BiIrO4 [P21/c], (10-1) surface, ending in Bi over IrO by r2SCAN -> vacuum work function 5.1 eV
ScRhGe [P-62m], (0001) surface, ending in Sc3Ge over Rh3Ge2 by r2SCAN -> vacuum work function 3.6 eV
neodymium tetraboride (NdB₄) [P4/mbm], (221)-oriented surface, Nd-terminated, with 4 B beneath by r2SCAN -> vacuum work function 3.5 eV
LaFe₂Si₂ [I4/mmm], (101)-oriented surface, Si-terminated, with Fe beneath by r2SCAN -> vacuum work function 4.6 eV
Zr₅Mo [C2/m], (001)-oriented surface, Zr-terminated, with Zr and Mo beneath by r2SCAN -> vacuum work function 3.5 eV
molybdenum diarsenide (MoAs₂) [C2/m], (201̄)-oriented surface, As-terminated, with As and Mo beneath by r2SCAN -> vacuum work function 5.1 eV
L21 SmAu₂In, (100)-oriented surface, terminated by half a plane of Au, with SmIn beneath by r2SCAN -> vacuum work function 4.2 eV
CaMgPt₂Si₂ [P3̄m1], (0001)-oriented surface, terminated by half a plane of Ca, with PtSi beneath by r2SCAN -> vacuum work function 1.7 eV